Computed values

crystal, symmetry, system, theory, "average lattice thermal conductivity at 300 K for a grain size of 50 nm (BTE, HSE06, atomic mass of one element changed) [W/m·K]"
In₂Cu₃LuO₆, C2/m, "temperature: 300, grain: 50, mass of: Lu, mass: 114.8", "Boltzmann equation in the hybrid HSE06, with Lu's mass set to 114.8", 7.56
Rh₂CdSe₄, Fd-3m, "temperature: 300, grain: 50, mass of: Rh, mass: 192.2", "Boltzmann equation in the hybrid HSE06, with Rh's mass set to 192.2", 4.10